Computed values

compound  case  functional  remark  result
α-cristobalite SiO₂(101) surface with 4.9 single silanol groups per nm²  band of the umbrella of CH3 bonded to O (3 modes per cell) at the reacting site after the step O-H* + Si(nPr)(OMe)3 → O-Si(OMe)3* + C3H8, 1.6 nm² surface cell  GGA-PBEsol  not checked against measurements; the product may have lower forms  integrated IR absorption intensity per cell, polarised along the surface normal 6.7 km/mol
clean Si(001)-2×1  band of the Si-H stretch of SiH bonded to three Si (one mode per cell) at the reacting site after the step SiH3Cl(g) → SiH2Cl* + H* (at neighbouring atoms of two dimers in one row (bare Si and bare Ge)), 2.4 nm² cell  rev-vdW-DF2  not checked against measurements; the product may have lower forms  integrated IR absorption intensity per cell, polarised along the surface normal 11 km/mol
OH/NH-terminated β-Si₃N₄(0001) (6.0 OH nm⁻², 6.0 NH nm⁻²)  band of the O-H stretch of hydrogen-bonded OH bonded to Si (4 modes per cell) at the reacting site before the step O-H* + Hf(NMe2)4 → O-Hf(NMe2)3* + HNMe2, 1.5 nm² surface cell  rev-vdW-DF2  not checked against measurements  integrated IR absorption intensity per cell, polarised along the surface normal 23 km/mol
a-InGaZnO₄ terminated by OH at an areal density of 6.9 nm⁻²  band of the Ga-O stretch of OH bonded to Ga and Ti (one mode per cell) at the reacting site after the step O-H* + TiCl4 → O-TiCl3* + HCl, 1.2 nm² surface cell  GGA-PBEsol  not checked against measurements; one small patch, and a learned potential made the glass; the product may have lower forms; rough, from few k-points  in-plane IR intensity per cell (x + y) 140 km/mol
O/Ru(0001) at θ = 1/4 ML, hcp hollow sites, (2×2)  band of the C-C stretch of CH3 bonded to C (2 modes per cell) at the reacting site after the step ZnEt2 → ZnEt* + Et*, 1.0 nm² surface cell  r²SCAN+rVV10  not checked against measurements; the product may have lower forms  integrated IR absorption intensity per cell, polarised along the surface normal 0.4 km/mol